Computed values

Within DFT-HSE06, a neutral missing Mg atom in Mg₄RbP₂As (P4/mmm, No. 123) (supercell size: 32 atoms) is found to have a theoretical widest gap near the Fermi level of 0.887 eV, a theoretical gap between filled and empty levels of 0.000 eV, a net spin moment of the cell of 2 μB and a largest spin moment on one atom of 0.322 μB.
CaSr₂BN₃(110) surface (P4/mmm, No. 123) (slab thickness = 13.0 Å) was studied in r2SCAN+SOC (remark: doubtful: it includes the strain energy of another functional's geometry), where its surface energy equals 0.6 J/m².